Calculated properties

Task: estimate the vdW-DF3-opt1 result for AgPbSeF in P4/nmm.
Answer: formation energy per atom -1.08 eV per atom

Q: What does r2SCAN give for YScAu2Ge2 in P3m1?
A: The formation energy per atom is -0.87 eV per atom.

Task: estimate the r2SCAN result for La4PdO7 in C2/m (remark: doubtful: it includes the strain energy of another functional's geometry).
Answer: formation energy per atom -3.26 eV per atom

Task: estimate the PBEsol result for Pd5P in C2/m.
Answer: formation energy per atom -0.36 eV per atom

Task: estimate the RPA@r2SCAN result for TaPd7 in Fm-3m.
Answer: formation energy per atom -0.28 eV per atom

Q: What does LDA give for Ag2O in P4_2/mnm?
A: The formation energy per atom is -0.14 eV per atom.
Measurements on Ag2O (phase not stated) find a formation enthalpy of -31 kJ/mol (from decomposition to the elements).

Task: estimate the BLYP result for Sc2SbSe in R-3m (remark: doubtful: it includes the strain energy of another functional's geometry).
Answer: formation energy per atom -1.25 eV per atom

Task: estimate the PBEsol result for Zr8Ir5RhNi2 in Cm.
Answer: formation energy per atom -0.76 eV per atom

Q: What does MACE-MPA-0 (machine-learned potential) give for ordered Mg0.25Hg0.5Zn0.25Te in R3m?
A: The formation energy per atom is -0.43 eV per atom.

Task: estimate the PBEsol result for BaTaP2 in R-3m.
Answer: formation energy per atom -0.83 eV per atom

Task: estimate the r2SCAN result for ordered Zr0.8Ti0.2S in C2/m.
Answer: formation energy per atom -1.58 eV per atom

Task: estimate the vdW-DF3-opt1 result for Ta2W2S7Te in P3m1.
Answer: formation energy per atom -0.97 eV per atom

Task: estimate the r2SCAN result for BaAu2SnTe3Se in P1 (remark: doubtful: it includes the strain energy of another functional's geometry).
Answer: formation energy per atom -0.67 eV per atom

Q: What does r2SCAN+rVV10 give for ScGe2BiTe5 in R3m?
A: The formation energy per atom is -0.46 eV per atom.

Q: What does MACE-MPA-0 (machine-learned potential) give for Ca2RuCuO6 in R3?
A: The formation energy per atom is -1.81 eV per atom.

Q: What does BEEF-vdW give for IrNi3Cu4 in Cmm2?
A: The formation energy per atom is 0.06 eV per atom.

Q: What does LDA give for ordered PbHgS0.5Se1.5 in Cm (remark: doubtful: it includes the strain energy of another functional's geometry)?
A: The formation energy per atom is -0.42 eV per atom.

Task: estimate the r2SCAN result for RhCo3Ag3Au in P-4m2 (remark: doubtful: it relaxed to a cell whose proportions differ from the given one's by over 8%).
Answer: formation energy per atom 0.28 eV per atom

Task: estimate the MS2 result for Zr2AuAl3 in R-3m.
Answer: formation energy per atom -0.68 eV per atom

Q: What does rev-vdW-DF2 give for MoRu8 in I4/mmm (remark: doubtful: it includes the strain energy of another functional's geometry)?
A: The formation energy per atom is 0.09 eV per atom.

Task: estimate the HSE06 result for CaPdO3 in P63/mmc.
Answer: formation energy per atom -1.26 eV per atom

Q: What does HSE06 give for ZrNbZn6 in Cmmm (Cmmm-ordered) (remark: doubtful: it includes the strain energy of another functional's geometry)?
A: The formation energy per atom is -0.21 eV per atom.

Q: What does r2SCAN+SOC give for Ba2IrHgN in P4/mmm?
A: The formation energy per atom is -0.67 eV per atom.

Task: estimate the LDA result for Sc3GaSe3S3 in R3 (remark: doubtful: it includes the strain energy of another functional's geometry).
Answer: formation energy per atom -1.47 eV per atom